Computed values

Cs2CuInCl6 in Cmcm
functional: r²SCAN+rVV10
ΔH$_{f}$: -1.70 eV/atom

Mg$_{2}$SeBr$_{2}$ in P$\bar{3}$m1
functional: r²SCAN+rVV10
ΔH$_{f}$: -1.61 eV/atom

NdIrSi$_{3}$ in I4mm, plane: (0 0 1), along: 1 0 0
functional: r2SCAN
τ$_{ideal}$ on (001) along [100]: 15.2 GPa
shear strain corresponding to the ideal shear strength: 26 %

K4HfSe4 in P-43m
functional: HSE06
calculated minimum direct band gap: 3.04 eV
density: 3.22 g/cm³
E$_{compound}$ − E$_{competing}$ phases: 123 meV/atom

TlCoCl3 in Pnma
functional: r²SCAN+U
density: 5.22 g/cm³
E$_{compound}$ − E$_{competing}$ phases: 26 meV/atom

Gd12Ru2Cu3Ag2 in Imm2
functional: r2SCAN
remark: the magnetic order is undecided
magnetic moment per atom: 4.82 μ_B/atom

perovskite RbMnF$_{3}$, transition: Néel
functional: r²SCAN+U fit to orders, Monte Carlo
T_N from exchange constants fitted to spin-configuration energies: 76 K
experiment: Néel temperature = 83 K (perovskite)

TlInCl$_{2}$ in P2$_{1}$/m
functional: r²SCAN+rVV10
atomic volume: 28.9 Å³ per atom

Rb3Ag(CN)2 in P-3m1
functional: r2SCAN
ΔH$_{f}$: -0.18 eV/atom

Hf4N5I in P-3m1
functional: PBE
calculated minimum direct band gap: 1.74 eV

Fe$_{2}$O$_{3}$ in I2$_{1}$2$_{1}$2$_{1}$
functional: r²SCAN+U
magnetic moment per atom: 0.50 μ_B/atom
experiment: Fe2O3 (maghemite): saturation moment per atom = 0.472 μB (powder)

KScIr$_{4}$P$_{4}$ in P4/mmm
functional: r2SCAN
atomic volume: 17.5 Å³ per atom